{"formula": "Cu", "sg": "Fm-3m", "case": "Mo-B pair (Mo on Cu's site and interstitial B), 108-site supercell, 4.11 Å apart, sharing 1 host neighbour, B beside 6 Cu", "xc": "RPBE on rescaled r2SCAN geometries", "remark": "not checked against measurements; the lone B has another site of nearly the same energy", "binding energy (positive for attraction) [eV]": 0.049}